According to AMSET (r2SCAN's bands fitted to HSE06's, with spin-orbit coupling), Na5AgI4 (I4/mmm) has an AMSET-calculated mobility at 300 K for a hole concentration of 10¹⁹ cm⁻³ of 25 cm²/Vs.